Simulation summary

[r2SCAN] ruthenium(IV) oxide in P42/mnm, No. 136, C at a vacancy trap on the Ru sublattice, C in 3-fold O coordination (remark: not checked against measurements; run without spin, though r2SCAN would give the crystal moments): binding energy of interstitial C to the vacancy (positive if they attract, without zero-point energy) = 4.23 eV, binding energy of interstitial C to the vacancy (positive if they attract, with zero-point energy) = 4.21 eV
[DD-PBE0 on HSE06 geometries] α-quartz silicon dioxide, sulfur substituting for oxygen paired with tin substituting for silicon, charge -1, spin 1/2, about C1 symmetry, nucleus: S with 1 Si at 2.04 Å and 1 Sn at 2.49 Å, part of the defect, 2.49 Å from the atom with the most spin: quadrupole coupling eQVzz/h of ³³S = 20.4 MHz, net spin on the atom (in its Voronoi cell) = 0.282 electrons
[PBEsol on r2SCAN geometries] gold in Fm-3m, No. 225, vacancy-mediated copper diffusion, replacing gold, with a gold-site vacancy as its partner (remark: the same calculation in r2SCAN missed its lab check on differences between solutes): activation energy of diffusion with equilibrium vacancies = 1.29 eV, activation energy of diffusion at a fixed vacancy concentration = 0.63 eV
[r2SCAN+rVV10] amorphous HfO2 with a surface fluorine density of 6.7 nm⁻², Cl atom (bonded to Hf; one of 3 alike) of intact adsorbed HfCl4, at a coverage of 0.84/nm² (remark: one small patch, and a learned potential made the glass; the surface is metastable, as it has a lower form; a bond of the surface opens): bond length Cl-Hf = 2.32 Å, height above the adsorbate-free surface's top heavy atom = 2.3 Å
[rev-vdW-DF2] CH3OH* → CH2OH* + H* on Mo(321) already carrying 6.3 × 10¹⁴ Br adatoms/cm², lateral cell area: 1.11 nm² (remark: not checked against measurements; the layer rearranges into a higher form than its reference, and a lower one may exist): reaction energy (each species adsorbed separately) = 0.08 eV
[HSE06 ΔSCF on HSE06+D3(BJ) geometries] a-Al2O3 on monolayer MoS2, S atom (bonded to 1 O at 1.51 Å and 3 Mo at 2.36 to 2.40 Å; 1.5 Å from the defect's centre; 1.4 Å into the monolayer MoS2 from the interface) at an O dangling bond (backed by two Al) (charge +1; 0.1 Å into the amorphous Al2O3 from the interface) in a stack (remark: atoms' shifts narrowly missed their lab check; one small model of the interface; includes a wider rearrangement of the stack; atoms move off their sites; the defect has rebonded away from its first site): core-level S 2p binding-energy shift (relative to the same atom without the defect) = 2.86 eV
[HSE06 on r2SCAN geometries] Ge in Fd-3m, Cu on Ge's site at the perfect screw dislocation, Burgers vector 1/2⟨110⟩, line along ⟨110⟩, core structure: glide set, reconstructed with a double period, one defect per 16.1 Å of line (remark: not checked against measurements; an electronic state is unsure): most stable charge state (at the core, Fermi level 48% of the way up the gap) = -1 e, most stable charge state (in the bulk, Fermi level 48% of the way up the gap) = -2 e, transition level above the bulk valence band (+1/0, in the bulk) = 0.02 eV, transition level above the bulk valence band (0/-1, in the bulk) = 0.10 eV, transition level above the bulk valence band (-1/-2, in the bulk) = 0.36 eV, transition level above the bulk valence band (-2/-3, in the bulk) = 0.55 eV
[RPBE//r2SCAN+rVV10] amorphous HfOF2, reaction HfH3* + F* + H2(g) → HfH4* + HF(g) at a top Hf atom (originally bonded to 6 F), 1.39 nm² cell (remark: not checked against measurements; one site of one small amorphous model): reaction energy of the ligand's uptake = 1.55 eV
[binary-encounter-Bethe (BEB) theory on G0W0 levels//ωB97X-D3(BJ)] gaseous ZrF3(NH2), name: amidotrifluorozirconium (remark: not checked against measurements): total electron-impact ionization cross section at 100 eV = 10.1 Å², total electron-impact ionization cross section at 200 eV = 8.94 Å², total electron-impact ionization cross section at 500 eV = 5.74 Å², total electron-impact ionization cross section at 1000 eV = 3.61 Å²
[optB88-vdW on rev-vdW-DF2 geometries] rutile TiO2, clean (110) surface, ordered monolayer of the thiol C11H25NS (R-SH → RS* + H*, R = 11-aminoundecyl, H* on a surface anion) (remark: not checked against measurements; sensitive to the slab's thickness; a small difference, which magnifies errors; at one density or more, not every molecule is bonded to the surface; at one density or more, protons moved, so the layer isn't quite the equation's product): reaction energy per added molecule (on going from 3.49 to 5.23 per nm², negative if favourable) = -1.7 eV
[optB88-vdW//rev-vdW-DF2] the reaction Ti(N(CH3)2)2Cl2* → Ti(N(CH3)2)2Cl* + Cl* on Al-terminated Al3Ti(110) precovered with 2.9 CH3CH(CH2)CH3 per nm², 1.4 nm² cell (remark: the same calculation in rev-vdW-DF2 missed its lab check on clean surfaces' barriers; the barrier may be too high, as the path starts above the reactants' lowest state; the layer rearranges into a higher form than its reference, and a lower one may exist; the search may have missed a lower arrangement of the layer): energy of the transition state relative to the gas-phase reactant = -0.59 eV, energy of the transition state less that on the clean surface, both relative to the gas = 1.12 eV
[PW6B95-D3(BJ)//ωB97X-D3(BJ)] gas-phase abstraction Al(CH3CH(CH3)O)(CH3)2 + H → Al(CH3CH(CH2)O)(CH3)2 + H2: reaction enthalpy at 298 K = -5.7 kJ/mol
[r2SCAN+rVV10] fluorinated α-Al2O3(0001), with 10.2 F per nm², ligand transfer F* + AlCl2(CH3) → Cl* + AlFCl(CH3), which hands Cl to a top Al atom (originally bonded to 2 O and 2 F), 1.37 nm² cell (remark: the starting site has a lower form): Cl-Al distance at the transition state (a bond that the reaction forms) = 2.14 Å, Al-F distance at the transition state (a bond that the reaction forms) = 1.75 Å, Al-Cl distance at the transition state (a bond that the reaction breaks) = 3.15 Å, F-Al distance at the transition state (a bond that the reaction breaks) = 1.86 Å, lower bound on the transition state's imaginary frequency = 125 cm-1
[PBEsol on r2SCAN geometries] TiSi2 in Fddd, Cd on Si's site (remark: not checked against measurements): solution energy (against bulk Cd and bulk Si) = 2.43 eV
[G0W0@ωB97X-D3(BJ)//ωB97X-D3(BJ)] gaseous Sn(vinyl)2, name: divinyltin (remark: not checked against measurements): binding energy of occupied level 8 (counted from the highest, with levels of like energy grouped) = 16.0 eV, binding energy of occupied level 9 (counted from the highest, with levels of like energy grouped) = 18.5 eV, binding energy of occupied level 10 (counted from the highest, with levels of like energy grouped) = 18.9 eV, binding energy of occupied level 11 (counted from the highest, with levels of like energy grouped) = 23.9 eV
[PBEsol on r2SCAN geometries] substitutional boron on an tungsten site in a-W64B20N16, averaged over sites (remark: not checked against measurements; a learned potential made the glass; only 1 site gave a value; sites were chosen for an easy hop of the host's atom): binding energy to a neighbouring W vacancy (positive if they attract) = 0.16 eV, activation energy of the vacancy hop relative to W's own (barrier difference less binding) = 0.17 eV
[B3LYP-D4/C-PCM] the third transition state in the aqueous cleavage of the Si-Si bond of SiH-Si at a corner of a ten-atom cage cut from silicon and capped with H, as on a (111) face (a cluster model of silicon) by OH⁻, 3 further explicit waters, etchant at 1 mol/L, associative path; at this point: H transfer: Si-Si distance (bond to the leaving group) = 4.121 Å, magnitude of the imaginary frequency = 972 cm-1
[ωB97M-V/SMD//B3LYP-D4] rupture of the Si–N bond of Si(NH2)2F-NHSiH3 (a molecular model of silicon nitride) by the HF2⁻ anion together with the NH4⁺ cation in water, 1 M pre-complexed etchant, +3 explicit H2O, associative route (remark: this method missed its lab check): electronic energy of the reactant complex relative to the separated reactants = -48.6 kJ/mol, electronic energy of the first transition state relative to the separated reactants (Si-F forms) = -44.6 kJ/mol, electronic energy of the third transition state relative to the separated reactants (Si-O forms) = -77.5 kJ/mol
[optB88-vdW//rev-vdW-DF2] the reaction Rh(acac)(cod)* → Rh(cyclo[CH2CH2CHCHCH2CHCHCH])(acac)* + H* on Rh(100), acac: acetylacetonate, cod: 1,5-cyclooctadiene (remark: this method puts whole depositions too far uphill): reaction energy (each species adsorbed separately) = -0.12 eV
[RPBE//r2SCAN+rVV10] otherwise clean InP(111)A-2×2, reaction C(CH3)3* → H* + CH2C(CH3)2(g) (β-hydride elimination; the group's β H atom goes to the In atom that bore the alkyl) at two bonded surface atoms (In-C(CH3)3 and bare P), 1.80 nm² cell (remark: not checked against measurements): desorption energy of the gaseous product = -0.07 eV
[rev-vdW-DF2] the reaction SiI2CH3* → CH3* + SiI2* on Mo/Si-terminated tetragonal MoSi2(110): C-Si distance in the transition state (breaking bond) = 2.27 Å, magnitude of the transition state's imaginary frequency (rigid slab) = 309 cm-1, net Bader charge on the adsorbate in the transition state = -0.59 e, zero-point correction to the forward barrier = -0.05 eV
[LAK on r2SCAN geometries] a-InGaZnO (In:Ga:Zn = 2:3:1), O atom (bonded to 1 In and 2 Ga; 2.47 Å from the defect) at an O vacancy holding one H (charge -1; as H on metal; the missing O was bonded to 2 In and 1 Ga; nearest metals In at 1.6 Å, Ga at 2.4 Å, In at 2.4 Å, Ga at 2.8 Å and Zn at 3.1 Å) (remark: such values missed their lab check; a learned potential made the glass; metals trap two of the electrons, and in HSE06 such forms are almost never as stable as charge +1): quadrupole coupling C_Q of ¹⁷O = 5.38 MHz
[RPBE on r2SCAN geometries] zirconium mononitride in Fm-3m, No. 225, potassium substituting for zirconium, element-rich limits at μ_i = μ_i(pure element) or where a vacancy formation energy reaches zero, other compounds neglected (remark: not checked against measurements): solution energy (Zr-rich, K from bulk K) = 4.09 eV, solution energy (N-rich, K from bulk K) = 2.12 eV
[HSE06] an O vacancy with added NH near the interface of amorphous La2O3 on amorphous SiO2, 0.5 Å into the amorphous La2O3 from interface 1 (remark: one site in one model; the passivant doesn't stay bonded at the defect; includes a wider rearrangement of the stack; involves a charge at which the stack's own anions bond to each other; an unsure charge correction; its depth differs with its charge; this method missed its lab check): transition level above valence band of amorphous La2O3 (+5/+3) = 1.51 eV
[PBEsol on HSE06 geometries] cubic yttria in Ia-3, No. 206, hafnium substituting for yttrium paired with the hydrogen interstitial, charge -1, spin 1/2, on the Y site with 6 O at a mean 2.28 Å, about C1 symmetry, nucleus: H with 4 Y at 2.28 to 2.37 Å and 5 O at 2.54 to 2.61 Å, part of the defect, 4.23 Å from the atom with the most spin: isotropic ¹H hyperfine coupling a = 0.46 MHz, axial ¹H hyperfine coupling b (A∥ = a + 2b) = 0.37 MHz, net spin on the atom (in its Voronoi cell) = 0.000 electrons
[PBEsol] cobalt at the coincidence-lattice interface between the (111) face of Rh and the (001) face of TiN, one solute atom per 1.00 nm², with TiN strained 2.4% and -0.8% to fit a 16:11 surface-cell match at 4.3° rotation (remark: the same calculation in r2SCAN missed its lab check; an idealized interface, with no sites tried inside the TiN): Rice-Wang change in the work of separation per solute atom (negative if embrittling) (solute on the Rh fracture surface) = 0.01 eV
[LAK on r2SCAN geometries] a-InGaZnO (In:Ga:Zn = 3:1:1), O atom (neighbours Ga at 1.85 Å (which has 4 O), In at 2.11 Å (6 O), In at 2.19 Å (4 O); 2.78 Å from the defect) at interstitial H (charge -1; as H on metal; nearest metals In at 1.8 Å, In at 1.9 Å, In at 3.1 Å, In at 3.3 Å and Ga at 3.4 Å) (remark: such values missed their lab check; a learned potential made the glass; usually not the lowest form at this charge): quadrupole coupling C_Q of ¹⁷O = -4.19 MHz, field-gradient asymmetry η = 0.83
[RPBE//rev-vdW-DF2] elementary step AlH(CH3)2* + RuCl4* → AlH(CH3)2Cl* + RuCl3* on Al/Ru-terminated RuAl(110) (remark: close to its periodic image, so may depend on the cell's size; the barrier may be too low, as DFT didn't follow the whole path): activation barrier from the separately adsorbed reactants = 1.30 eV
[PBEsol ΔSCF on r2SCAN+rVV10 geometries] bare Pt(111), C atom (in C6H14NSi; bonded to 3 H and C; one of 4 alike) of reacted SiH3(NiPr2) (split into C6H14NSi (on Pt) and 3 × H (on Pt)), coverage 0.94 per nm² (remark: not checked against measurements; other products may be lower): core-level C 1s binding-energy shift (relative to C bonded to 3 H and C in gaseous SiH3(NiPr2), after adding the adsorbate-free surface's work function) = -0.22 eV
[HSE06] aluminum nitride, zinc substituting for aluminum paired with the hydrogen interstitial, charge +1, spin 1/2, about Cs symmetry, nucleus: Zn with 1 H at 1.85 Å, 3 N at 1.89 to 2.04 Å and 2 Al at 2.62 to 2.63 Å, part of the defect, 2.04 Å from the atom with the most spin (remark: the isotropic part lacks core polarization): isotropic ⁶⁷Zn hyperfine coupling a = -82.8 MHz, axial ⁶⁷Zn hyperfine coupling b (A∥ = a + 2b) = 9.37 MHz
[harmonic transition-state theory on r2SCAN+rVV10//rev-vdW-DF2] splitting of surface-bound HCOOH into surface-bound COOH and H on the iridium (111) surface already carrying 1.2 ethylcyclopentadienyl ligands per square nanometer, lateral cell area: 1.61 nm² (remark: the same calculation in rev-vdW-DF2 missed its lab check on clean surfaces' barriers; any barrier to entering the layer is left out): log10 of the reaction probability per collision from the gas (300 °C, if the layer doesn't block it) = -2.3
[G0W0@ωB97X-D3(BJ)//ωB97X-D3(BJ)] gaseous Ge(SH)4, name: tetrakis(sulfanyl)germane: binding energy of occupied level 7 (counted from the highest, with levels of like energy grouped) = 13.9 eV, binding energy of occupied level 8 (counted from the highest, with levels of like energy grouped) = 15.4 eV, binding energy of occupied level 9 (counted from the highest, with levels of like energy grouped) = 17.3 eV